Calculated properties

Zn2GaTe2Cl3 (space group No. 5); r²SCAN+rVV10; density 4.16 g/cm³; energy above competing phases 33 meV/atom; cohesive energy 2.88 eV/atom
CsAlO2 (space group No. 227); time-dependent LDA; main peak of electron energy loss by TDDFT 23.1 eV